Within r²SCAN, CdCuBi4S8 [C2/m, No. 12] (remark: doubtful: the cell and its end members may not have kept one structure) is found to have an enthalpy of mixing ΔH_mix from the C2/m end members CuBi2S4 and CdBi2S4 of 13.62 meV per atom.